DFT results

Sc2GeO5 (C2/c, No. 15) | HSE06 hybrid DFT | volume 12.5 Å³ per atom
intermetallic YNiIn2 (Cmcm, No. 63) | r2SCAN+rVV10 | energy of formation -0.55 eV per atom
Y3GaN (Pm-3m) | r2SCAN meta-GGA | width of the clear window above the lowest plasmon 0.34 eV | width of the hyperbolic range of photon energy 0.00 eV | chroma C* 5 | lightness L* 78 | redness a* 5 | yellowness b* 2
Cu3VTe2S2 (Cmm2, No. 35) | r2SCAN+rVV10 | lattice thermal conductivity in its best direction at 300 K by the Boltzmann equation in r2SCAN 9.14 W/(m K)
Cs2MgInBr6 (cesium magnesium indium bromide) (Fm-3m, No. 225) | r2SCAN+rVV10 | volume 33.3 Å³ per atom
Cd5OS4 (I-4m2, No. 119) | r2SCAN+rVV10 | density 5.14 g/cm³ | energy above competing phases 52 meV/atom | cohesive energy 3.01 eV/atom
Nd(HCO2)(SO4)·H2O (P41, No. 76) | r2SCAN+rVV10 | largest acousto-optic figure of merit for longitudinal sound 7.18 10⁻¹⁵ s³/kg | largest Brillouin figure n⁷p²/ρv 202.4 10⁻⁹ m² s/kg | change of the mean refractive index with pressure 10.28 10⁻³ per GPa | largest stress-optic coefficient 10.5 per TPa
Cs2HfS3 (cesium hafnium sulfide) (Cmcm, No. 63) | HSE06 hybrid DFT | theoretical least direct gap 3.00 eV | density 4.40 g/cm³ | energy above competing phases -74 meV/atom